Simulation summary

Compound  Case  Theory  Remark  Initial (pre-modification) average ICOHP of the surviving W–W back bonds of a lifted surface W that gains 5 I from the added atoms [eV]  Mean ICOHP of unbroken backbonds to W after surface modification (lifted surface W bound to 5 of the added I atoms) [eV]
tungsten (110) surface, bare before adsorption, with 10.6 × 10¹⁴ I atoms/cm² adsorbed  A = 0.85 nm² per surface cell  r2SCAN+rVV10  a rebuilt layer, which a real surface needn't reach; from a provisional projection  -2.57  -1.86